Computed values

Crystal; System; Method; Remark; Result
amorphous SiO2 with 4.1 OH per nm²; "reaction O-H* + HfCp(OMe)3 → O-Hf(C5H5)(OMe)2* + MeOH (HfCp(OMe)3 = (cyclopentadienyl)trimethoxohafnium) at a full inhibitor layer of acetic acid (bound by AcOH + OH* → C2H3O2* + H2O; 3.4 per nm²), less one molecule per cell,, 1.45 nm² cell"; optB88-vdW//r2SCAN+rVV10; "not checked against measurements; one patch of a glass that a learned potential made; the slab has a lower form"; "energy of the transition state with respect to the separated reactants -0.86 eV; activation energy Ea referenced to the adsorbed state 0.42 eV; transition-state energy difference between the inhibited and uninhibited surfaces (inhibited − uninhibited, each at its best site) 0.41 eV; reaction energy from the separated reactants to the adsorbed products -1.49 eV; net reaction energy with reactants and products at infinite separation -0.89 eV"
O₂Si≡Si• centre near the SiO2/Si(110) interface; 1.4 Å into the amorphous SiO2 from interface 1, total charge 0, reaction: Si• + H2 → Si-H + H; HISS + transition-state theory with a kT/h prefactor; "one path at one site in one model; the released atom ends up bonded, not free; the same calculation in HSE06 missed its lab check"; "lg(kf/s⁻¹), ZPE-corrected, at 125 °C 4.0; lg(kf/s⁻¹), ZPE-corrected, at 400 °C 7.9; log10 of the ZPE-corrected reverse rate constant in s⁻¹ at 125 °C 5.0; log10 of the ZPE-corrected reverse rate constant in s⁻¹ at 400 °C 8.5"